We ran TASK on V_O near the interface of Al2O3 with cation-terminated In0.5Ga0.5As(001) (5.8 Å into the amorphous Al2O3 from interface 2, the lower cation-terminated (001) face of In0.5Ga0.5As against Al2O3, at a site bonded to 3 Al) (remark: one site in one model; a nearby site is lower; a lower state of another sort isn't counted; not converged with the cell's size; a lower structure may be missing; the same calculation in HSE06 missed its lab check) and found that its thermodynamic charge-state transition energy (+2/0) from the valence band top of In0.5Ga0.5As is 0.44 eV.